{"formula": "cubic Laves phase TiCo₂", "case": "+3% strain applied along the [001] axis", "xc": "r²SCAN", "DOS(EF) [states/eV per atom]": 1.435}
{"formula": "low-temperature 4H-strontium manganite", "case": "+1.5% biaxial strain parallel to (001)", "xc": "SevenNet-l3i5+D3(BJ) (machine-learned potential)", "remark": "not the ground state", "E_strain [meV per atom]": 3.913, "mean in-plane stress (negative in compression) [GPa]": 3.369}